Simulation summary

[r2SCAN+rVV10] Hf3NbRe3Os (P4mm, no. 99): shear modulus = 115 GPa, Young's modulus = 298 GPa
[HSE06] V5O4S (P63/mmc): calculated band gap = 2.86 eV